With PBE+D3(BJ), we obtain for Cs2SiSe3 (#12) (applied [001]–[010] shear of +1.8%) a mh* (harmonic average over directions) of 1.464 m_0.